Computed values

## W₃GeSi₅ (Cm, monoclinic)
GGA-PBEsol results
energy of formation: -0.36 eV per atom